{"compound": "Mg3TeSe2", "space_group": "#71", "system": "under biaxial strain of +2% in the (010) plane", "method": "r²SCAN", "directionally averaged hole effective mass (harmonic mean) [m0]": 0.550, "strain energy [meV atom⁻¹]": 6.395, "half-trace of the in-plane stress tensor (compression negative) [GPa]": 2.198}
{"compound": "RbCu4Bi3", "space_group": "#123", "method": "HSE", "remark": "doubtful", "mean density of states in a window of roughly ±0.2 eV centred on E_F [states/eV per atom]": 0.188}
{"compound": "ordered Fe3Ga0.5In0.5", "space_group": "#123", "method": "HSE", "remark": "doubtful: it relaxed to a cell whose proportions differ from the given one's by over 8%", "calculated band gap E_g [eV]": 0.00}
{"compound": "manganese monophosphide (MnP)", "space_group": "#62", "method": "SevenNet-l3i5 (machine-learned potential)", "formation energy [eV per atom]": -0.66, "experimental value": "formation enthalpy -27 kcal/mol (298 K)"}
{"compound": "Mn8N", "space_group": "#225", "method": "vdW-DF-cx", "remark": "doubtful", "mean atomic volume [A^3/atom]": 10.2}
{"compound": "Cu3Ni3Sn2", "space_group": "#6", "system": "under biaxial strain of +2.4% in the (010) plane", "method": "r²SCAN", "cell parameter a [Å]": 4.795, "b lattice parameter [Å]": 4.191, "length of lattice vector c [Å]": 5.393, "mass per unit volume [g/cm^3]": 9.257, "avg. NN distance r_NN [Å]": 2.580, "minimum distance from Cu to its nearest neighbors [Å]": 2.542}
{"compound": "Ti6AlGa2N3", "space_group": "#12", "system": "with the lattice vectors of Zr6AlGa2N3", "method": "HISS+SOC", "calculated band gap E_g [eV]": 0.00}
{"compound": "ScAu2Sn", "space_group": "R-3m", "method": "GGA-PBEsol", "mean density of states in a window of roughly ±0.4 eV centred on E_F [states/eV per atom]": 0.374, "highest phonon frequency at q = 0 for the cell used in the calculation [cm-1]": 174.8}
{"compound": "C23H6F10O2S2", "space_group": "#2", "system": "pressurized to 1 GPa", "method": "HSE06+D3(BJ)", "calculated E_g (direct) [eV]": 1.864}
{"compound": "CsSnH", "space_group": "#11", "method": "RPA@r²SCAN", "remark": "doubtful: it includes the strain energy of another functional's geometry", "formation energy [eV per atom]": -0.26}
{"compound": "SnSi6CGe6", "space_group": "#160", "method": "MACE-MPA-0 (machine-learned potential)", "incompressibility [GPa]": 74}
{"compound": "HfZrIr6B", "space_group": "#216", "system": "under biaxial strain of +3% in the (001) plane", "method": "SevenNet-0 (machine-learned potential)", "strain energy [meV atom⁻¹]": 24.77, "half-trace of the in-plane stress tensor (compression negative) [GPa]": 8.291}
{"compound": "HfSTe", "space_group": "#10", "method": "rMS-RPBEl", "calculated band gap E_g [eV]": 0.00}
{"compound": "chalcopyrite-type zinc germanium diphosphide", "system": "uniaxial strain ε = +3% along [110]", "method": "HSE", "calculated band gap E_g [eV]": 1.81, "experimental value": "unstrained ZnGeP2 (chalcopyrite, I-42d): band gap 2.2 eV (298 K)"}
{"compound": "strontium monoxide (SrO)", "space_group": "#194", "system": "under biaxial strain of +1% in the (11-20) plane", "method": "HSE06+BSE", "optical reflectance for 589 nm light [%]": 12.59, "optical constant n at 589 nm": 2.100, "experimental value": "unstrained SrO (Fm-3m): refractive index 1.87 (at 589.3 nm, 293 K)"}
{"compound": "FrCu3S2", "space_group": "#164", "method": "PET-MAD-S 1.6+D3(BJ) (machine-learned potential)", "remark": "doubtful: it relaxed to a cell whose proportions differ from the given one's by over 8%", "min. optical phonon freq. at Γ (imag. as negative) [cm-1]": 53.67}
{"compound": "V4Mo3Ni", "space_group": "P4/mmm", "method": "PET-OMat-S (machine-learned potential)", "remark": "without LO-TO splitting", "highest Γ-point phonon frequency [cm-1]": 295}
{"compound": "InAl3STe5", "space_group": "#8", "method": "rVV10", "remark": "without LO-TO splitting", "highest Γ-point phonon frequency [cm-1]": 479}
{"compound": "Ta3W3Ti2", "space_group": "Immm", "method": "EAM (force field)", "G_VRH [GPa]": 78.99, "VRH Young's modulus [GPa]": 208.3, "Poisson's ratio ν_H in the Hill approximation": 0.318, "longitudinal wave speed c_L in a polycrystal [km/s]": 4.523, "shear sound speed (polycrystalline) [km/s]": 2.335, "θ_D from elastic constants [K]": 302.4}
{"compound": "Fe3CoPtNi5", "space_group": "#6", "method": "BEEF-vdW", "mean density of states in a window of roughly ±0.2 eV centred on E_F [states/eV per atom]": 0.810, "spin polarization P close to the Fermi level [%]": -59.46, "maximum local spin moment [μ_B]": 2.740}
{"compound": "In5AlN4Sb2", "space_group": "#156", "method": "r²SCAN", "mean atomic volume [A^3/atom]": 20.0}
{"compound": "silicon monotelluride (SiTe)", "space_group": "#5", "system": "under uniaxial strain of +1% in the [100] direction, other dimensions fixed", "method": "HISS", "calculated band gap E_g [eV]": 0.96, "experimental value": "unstrained SiTe (amorphous): optical gap 1.24 eV (mobility edge to mobility edge transition, pump-probe reflectivity)"}
{"compound": "Rb3TaS4", "space_group": "#217", "system": "with the lattice vectors of Rb3TaSe4", "method": "optB86b-vdW", "directionally averaged hole effective mass (harmonic mean) [m0]": 1.857}
{"compound": "Mo4AlRuN2", "space_group": "#187", "system": "uniaxial strain ε = -1.5% along [11-20]", "method": "GGA-PBEsol", "mean atomic volume [A^3/atom]": 12.3}